DFT results

r2SCAN with the coupling to phonons predicts that Co3NiSi4 [R3] has an electronic specific heat coefficient γ calculated with r2SCAN of 10.26 mJ/(mol K²).
DFT-r2SCAN gives TiAuIn [P4̄m2] a ρ of 9.60 g/cm³ and an energy of cohesion of 3.84 eV atom⁻¹.
perturbation theory (r2SCAN) gives BaAgScTe₃ [Cmcm] (temperature: 600, bands: hse06, carriers: electrons, doping: 19) an ε∞ used in AMSET of 9.1.
DFT-HSE06 predicts that Cs6Cu2Si2PoTe7 [P21] has a calculated Eg of 2.07 eV.
the Boltzmann equation for a metal (r2SCAN, scaled by Ziman's formula, with PBEsol's spin-orbit correction) predicts that MgHfH4 [P63mc] has a phonon contribution to the resistivity at 77 K from Ziman's formula with the r2SCAN functional and any spin-orbit coupling (SOC) correction of 3.05 micro-ohm cm.
HSEsol predicts that BaYTa₂N₅ [P4/mmm] has a magnetization M of 0.00 μ_B/atom.
DFT-r2SCAN gives Zn₃BeTe₄ [P4̄3m] a ρ of 5.50 g/cm³, an energy above the lowest-energy combination of other phases of 12 meV atom⁻¹ and an energy of cohesion of 2.69 eV atom⁻¹.
r2SCAN+U predicts that NaCuO₂ [Cmcm] (temperature: 300) has a r2SCAN+U Boltzmann-transport lattice thermal conductivity κl along the highest-κ direction at 300 K of 16.33 W/m-K, an average lattice thermal conductivity of the isotopically pure crystal at 300 K (BTE, r2SCAN+U) of 8.25 W/m-K, a r2SCAN+U BTE 4ph share of heat-carrying phonon scattering at T = 300 K of 15.3 %, a Λ50 (r2SCAN+U phonon BTE, 300 K) of 9.2 nm, a r2SCAN+U phonon thermal conductivity in the a direction at 300 K from Boltzmann transport theory of 3.65 W/m-K and a b-axis lattice thermal conductivity κl at T = 300 K from Boltzmann transport theory at the r²SCAN+U level of 4.57 W/m-K.